Computed values

With RPBE, we obtain for the (0 1 0) face of ε-Cu3Sn (Cmcm) an adsorption energy of O by RPBE of 1.18 eV.